DFT results

compound; system; theory; remark; total energy difference with respect to the polar Pca2_1 polymorph [meV per formula unit]
HfO₂ with the monoclinic P21/c structure, Ho acceptors on 18.8% of the cation sublattice, O-site vacancies (4.69%) providing charge compensation; σ = 0, single SQS configuration, Hf₂₆Ho₆O₆₁; r2SCAN; "not checked against measurements; the polar phase is strongly distorted"; -19.2
tetragonal (P42/nmc) HfO2 with Al on 3.12% of the cation sites, Y on 3.12% of the cation sites and compensating vacancies on 1.56% of the O sites; stress-free, one quasi-random Hf30AlYO63 cell; HSE06 on r2SCAN+rVV10 geometries; "the same calculation in r2SCAN+rVV10 missed its lab check; the tetragonal cell is distorted, and is tetragonal only on average"; 23.4
Hf₀.₅Zr₀.₅O₂, tetragonal, S.G. P42/nmc, cation sites 6.25% Sr and 12.5% Ta; σ = 0, single SQS configuration, Hf₁₃Zr₁₃Ta₄Sr₂O₆₄; LDA; "the same calculation in r2SCAN+rVV10 missed its lab check; the tetragonal cell is distorted, and is tetragonal only on average"; -4.5
monoclinic (P21/c) Hf0.5Zr0.5O2 with Al on 6.25% of the cation sites and P on 6.25% of the cation sites; stress-free, one quasi-random Hf14Zr14Al2P2O64 cell; PBEsol; "not checked against measurements; a more distorted form of the stress-free monoclinic phase is lower"; -61.5
tetragonal (P42/nmc) ZrO2 with La on 6.25% of the cation sites and Cl on 3.12% of the anion sites; stress-free, one quasi-random Zr30La2O62Cl2 cell; LDA; "the same calculation in r2SCAN+rVV10 missed its lab check; the tetragonal cell is distorted, and is tetragonal only on average"; 8.3
tetragonal P42/nmc Hf₀.₅Zr₀.₅O₂ with Y substituting 12.5% of the cation sites and F substituting 6.25% of the anion sites; σ = 0, single SQS configuration, Hf₁₄Zr₁₄Y₄O₆₀F₄; PBEsol; "the same calculation in r2SCAN+rVV10 missed its lab check; the tetragonal cell has distorted in this method"; 23.9
La,W co-doped antipolar orthorhombic Pbca Hf₀.₅Zr₀.₅O₂ with 6.25% La and 3.12% W on the cation sites; σ = 0, single SQS configuration, Zr₁₅Hf₁₄La₂WO₆₄; HSE06 on r2SCAN+rVV10 geometries; not checked against measurements; -8.2
tetragonal (P42/nmc) HfO2 with Ba on 3.12% of the cation sites and Nb on 6.25% of the cation sites; stress-free, one quasi-random Hf29Nb2BaO64 cell; PBEsol; "the same calculation in r2SCAN+rVV10 missed its lab check; the tetragonal cell is distorted, and is tetragonal only on average"; 39.3